DFT results

Au2V3 [I4/mmm], (001) surface plane | r2SCAN meta-GGA | work function: 4.39 eV
GaCo4Fe2Si [P4/mmm], (112) surface plane | r2SCAN meta-GGA | work function: 4.73 eV